Calculated properties

Q: What does RPA@r²SCAN give for Sr3As2 [P-3m1] (remark: doubtful: it includes the strain energy of another functional's geometry)?
A: The enthalpy of formation is -1.26 eV per atom.
Measurements on Sr3As2 (phase not stated) find a formation enthalpy of -147.3 kcal/mol (298 K).

Task: estimate the r²SCAN result for intermetallic Mn3Pt2PdNi6 [#25] (remark: doubtful: it includes the strain energy of another functional's geometry).
Answer: enthalpy of formation -0.31 eV per atom

Q: What does PBEsol give for intermetallic NaIn3 [#221]?
A: The enthalpy of formation is -0.10 eV per atom.

Task: estimate the r²SCAN+D3(BJ) result for C10H6Cl2CuI4N2 [#2].
Answer: enthalpy of formation -0.07 eV per atom

Task: estimate the r²SCAN result for intermetallic Ca2MgNi4In3 [#115].
Answer: enthalpy of formation -0.21 eV per atom

Task: estimate the OFR2 result for GeSiC2 [#160] (remark: doubtful: it includes the strain energy of another functional's geometry).
Answer: enthalpy of formation 0.60 eV per atom

Q: What does vdW-DF2 give for BeCo2Si [P4/mmm]?
A: The enthalpy of formation is -0.29 eV per atom.

Q: What does PBEsol+D3(BJ) give for the cesium gold antimonide Cs2AuSb [#63] (remark: doubtful: it includes the strain energy of another functional's geometry)?
A: The enthalpy of formation is -0.45 eV per atom.

Task: estimate the PBEsol+D3 result for Al2Se3S2 [#8] (remark: doubtful: it includes the strain energy of another functional's geometry).
Answer: enthalpy of formation -0.65 eV per atom

Q: What does PBEsol give for the sodium gallium sulfide NaGaS2 [#122]?
A: The enthalpy of formation is -0.96 eV per atom.

Q: What does PBEsol give for SiC2N4 [#224] (remark: doubtful: two programs disagree under PBEsol)?
A: The enthalpy of formation is -0.19 eV per atom.

Task: estimate the optPBE-vdW result for the strontium copper selenide SrCu2Se4 [#88].
Answer: enthalpy of formation -0.61 eV per atom

Task: estimate the TPSS result for intermetallic NbMo [#221] (remark: doubtful: it includes the strain energy of another functional's geometry).
Answer: enthalpy of formation -0.13 eV per atom

Task: estimate the PBEsol result for Pb3S2Te [#15].
Answer: enthalpy of formation -0.45 eV per atom

Task: estimate the PBEsol result for Na2Nb2Se3Te [P3m1].
Answer: enthalpy of formation -0.94 eV per atom

Q: What does SevenNet-0+D3(BJ) (machine-learned potential) give for the potassium tantalum oxide KTaO2 [#194]?
A: The enthalpy of formation is -2.19 eV per atom.

Task: estimate the TM result for Sc2AsSb [#123].
Answer: enthalpy of formation -1.15 eV per atom

Q: What does LDA give for the lithium copper chloride Li2CuCl3 [#139] (remark: doubtful: it includes the strain energy of another functional's geometry)?
A: The enthalpy of formation is -1.45 eV per atom.

Q: What does PET-OMat-S (machine-learned potential) give for intermetallic Sc3Au5 [#123]?
A: The enthalpy of formation is -0.82 eV per atom.

Task: estimate the SevenNet-0 (machine-learned potential) result for LaTiO3 (lanthanum titanium trioxide) [#194].
Answer: enthalpy of formation -3.13 eV per atom

Task: estimate the r²SCAN result for Hf2V2C3N [#166].
Answer: enthalpy of formation -1.02 eV per atom

Task: estimate the r²SCAN result for LaY2O4I [#123].
Answer: enthalpy of formation -3.49 eV per atom

Task: estimate the rev-vdW-DF2 result for VPtSe3Te [#6].
Answer: enthalpy of formation -0.46 eV per atom

Q: What does PET-OMat-S (machine-learned potential) give for WCo7 [Fm-3m]?
A: The enthalpy of formation is 0.07 eV per atom.